DFT results

monoclinic zirconia (P2₁/c), Hf_Zr-N_O pair, q = +2, 3-coordinate O site, point group C1 / RPBE at r²SCAN's lattice / d(N–O) at the defect 1.394 angstrom